DFT results

Q: What does PBEsol ΔSCF on HSE06 geometries give for a Hf atom (bonded to 6 O at 1.86 to 2.57 Å; 2.5 Å from the defect's centre; 2.2 Å into the amorphous HfO2 from the SiO2/HfO2 interface nearest the channel's lower face) at interstitial H (charge +1; 1.2 Å into the amorphous HfO2 from the SiO2/HfO2 interface nearest the channel's lower face) in a stack of HfO2/SiO2 gate stack on Si(110) (remark: atoms' shifts narrowly missed their lab check; one small model of the interface; a final state kept from drawing electrons into an empty level; the frozen core made Hf's shifts 21% too large in test molecules)?
A: The Hf 4f XPS peak shift toward higher binding energy from the average position inside the amorphous HfO2 before the defect is introduced is 0.13 eV, the initial-state Hf 4f CLS vs. the mean line of the defect-free a-HfO2 interior is 0.05 eV and the final-state term in ΔE_B(Hf 4f), taking the interior mean of the defect-free amorphous HfO2 as zero is 0.08 eV.

Task: estimate the r²SCAN ΔSCF on HSE06 geometries result for a Hf atom (bonded to 7 O at 1.98 to 2.68 Å and 1 H at 2.04 Å; bonded to the added H; 0.8 Å into the orthorhombic Hf0.5Zr0.5O2 from the interface) at an O vacancy with added H (charge +1; 0.8 Å into the orthorhombic Hf0.5Zr0.5O2 from the interface) in a stack of (100)-oriented orthorhombic Hf0.5Zr0.5O2 on amorphous SiO2 (remark: atoms' shifts narrowly missed their lab check; one small model of the interface; the alloy is an ordered stand-in; the frozen core made Hf's shifts 21% too large in test molecules).
Answer: Hf 4f binding-energy shift relative to the defect-free orthorhombic Hf0.5Zr0.5O2 mean line 0.67 eV

Task: estimate the HSE06 ΔSCF on r²SCAN geometries result for a complex of an oxygen-site vacancy and gallium replacing hafnium in HfO4Zr (Pc) (polar orthorhombic phase, Hf and Zr in alternate (001) planes, charge -3, on the O site with 2 Hf at 2.04 to 2.14 Å and 1 Zr at 2.17 Å, atom: Hf with 6 O at 2.06 to 2.40 Å and 1 Ga at 2.81 Å, 2.1 Å from the defect) (remark: such values missed their lab check, which had only other elements; the frozen core may make Hf's shifts 10 to 20% too large).
Answer: Hf 4f core-level shift relative to the perfect crystal -1.55 eV

Q: What does r²SCAN ΔSCF give for a Hf atom (bonded to 4 O at 2.01 to 2.10 Å, 1 H at 2.29 Å and 1 N at 2.43 Å; bonded to the added H; 2.5 Å into the monoclinic HfO2(001) from the electrode's outer plane) at interstitial H (1.8 Å into the monoclinic HfO2(001) from the electrode's outer plane) in a stack of monoclinic HfO2(001) film with TaN(001) top and bottom electrodes (remark: atoms' shifts narrowly missed their lab check; one small model of the interface; the stack has a lower, rebuilt form; without the defect, a final state screened by an electron from the metal, up to 1 eV under the poorly screened one; a final state screened by an electron from the metal, up to 1 eV under the poorly screened one; the frozen core made Hf's shifts 21% too large in test molecules)?
A: The Hf 4f CLS vs. the same atom with the defect absent is 0.50 eV.

Q: What does PBEsol ΔSCF on r²SCAN geometries give for a complex of oxygen replacing nitrogen and hafnium replacing silicon in β-N4Si3 (charge +1, on the N site with 3 Si at 1.73 Å, atom: Hf with 4 N at 1.97 to 2.76 Å and 1 O at 2.04 Å, part of the defect) (remark: such values missed their lab check, which had only other elements; the frozen core may make Hf's shifts 10 to 20% too large)?
A: The ΔE_B(Hf 4f) relative to Hf_Si (q = 0) is 1.12 eV.

Q: What does HSE06 ΔSCF give for a Hf atom (bonded to 5 O at 2.03 to 2.76 Å; 1.8 Å from the defect's centre; 0.5 Å into the amorphous HfO2 from the interface) at an O vacancy (charge -2; 0.5 Å into the amorphous HfO2 from the interface) in a stack of amorphous HfO2 on amorphous Al2O3 (remark: atoms' shifts narrowly missed their lab check; one small model of the interface; includes a wider rearrangement of the stack; the frozen core made Hf's shifts 21% too large in test molecules)?
A: The Hf 4f XPS peak shift toward higher binding energy from the average position inside the amorphous HfO2 before the defect is introduced is -1.09 eV.

Q: What does PBEsol ΔSCF on HSE06+D3(BJ) geometries give for a Hf atom (bonded to 5 O at 1.96 to 2.16 Å; 2.2 Å from the defect's centre; 2.1 Å into the amorphous HfO2 from the interface) at an O vacancy (charge +2; 4.2 Å into the amorphous HfO2 from the interface) in a stack of a-HfO2 on monolayer WSe2 (remark: atoms' shifts narrowly missed their lab check; one small model of the interface; atoms move off their sites; the frozen core made Hf's shifts 21% too large in test molecules)?
A: The Hf 4f XPS peak shift toward higher binding energy from the average position inside the amorphous HfO2 before the defect is introduced is 0.28 eV, the initial-state Hf 4f CLS vs. the mean line of the defect-free a-HfO2 interior is 0.30 eV and the final-state term in ΔE_B(Hf 4f), taking the interior mean of the defect-free amorphous HfO2 as zero is -0.02 eV.

Q: What does r²SCAN ΔSCF on HSE06 geometries give for a Hf atom (bonded to 7 O at 2.06 to 2.25 Å; 2.7 Å from the defect's centre; 4.1 Å into the monoclinic HfO2 from the interface) at interstitial H (charge +1; 5.6 Å into the monoclinic HfO2 from the interface) in a stack of m-HfO2(001) on a-SiO2 (remark: atoms' shifts narrowly missed their lab check; one small model of the interface; the frozen core made Hf's shifts 21% too large in test molecules)?
A: The Hf 4f CLS vs. the same atom with the defect absent is 0.40 eV.

Task: estimate the HSE06 ΔSCF on r²SCAN geometries result for a complex of silicon replacing germanium and hafnium replacing germanium in α-quartz GeO2 (P3121) (charge 0, atom: Hf with 4 O at 1.94 Å, part of the defect) (remark: such values missed their lab check, which had only other elements; the frozen core may make Hf's shifts 10 to 20% too large).
Answer: ΔE_B(Hf 4f) relative to Hf_Ge (q = 0) 0.06 eV

Task: estimate the PBEsol ΔSCF on r²SCAN geometries result for a complex of interstitial oxygen and hafnium replacing lanthanum in hexagonal La2O3 (charge -1, atom: Hf with 5 O at 1.95 to 2.20 Å, part of the defect) (remark: such values missed their lab check, which had only other elements; the frozen core may make Hf's shifts 10 to 20% too large).
Answer: ΔE_B(Hf 4f) relative to Hf_La (q = +1) -0.68 eV

Q: What does PBEsol ΔSCF on HSE06 geometries give for a Hf atom (bonded to 5 O at 1.99 to 2.24 Å; 2.1 Å from the defect's centre; 3.0 Å into the amorphous HfO2 from the interface) at an O vacancy (charge 0; 3.2 Å into the amorphous HfO2 from the interface) in a stack of HfO2-on-silicon system with (001) substrate orientation (remark: atoms' shifts narrowly missed their lab check; one small model of the interface; without the defect, a final state kept from drawing electrons into an empty level; the frozen core made Hf's shifts 21% too large in test molecules)?
A: The Hf 4f CLS vs. the same atom with the defect absent is -0.53 eV, the initial-state contribution to the Hf 4f core-level shift relative to the same atom without the defect is -0.08 eV and the final-state (screening) contribution to the Hf 4f binding energy shift relative to the same atom in the defect-free structure is -0.45 eV.

Task: estimate the r²SCAN ΔSCF on HSE06 geometries result for a Hf atom (bonded to 4 O at 2.07 to 2.12 Å and 3 N at 2.42 to 2.61 Å; 2.6 Å from the defect's centre; 0.8 Å into the amorphous HfO2 from the interface at the N face (000-1) of GaN) at an N dangling bond (backed by three Ga) (charge -1; 0.9 Å into the GaN from the interface at the N face (000-1) of GaN) in a stack of HfO2 on GaN(0001) (remark: atoms' shifts narrowly missed their lab check; one small model of the interface; the frozen core made Hf's shifts 21% too large in test molecules).
Answer: Hf 4f CLS vs. the same atom with the defect absent -0.18 eV